Calculated properties

ZrTiTe₄ (P2/m), -3% uniaxial strain along [001] / r2SCAN+D3(BJ) / average volume per atom: 28.3 Å³/atom